Simulation summary

ScGe₂TaO₆ (Fm3̄m); LDA; calculated minimum direct band gap 1.696 eV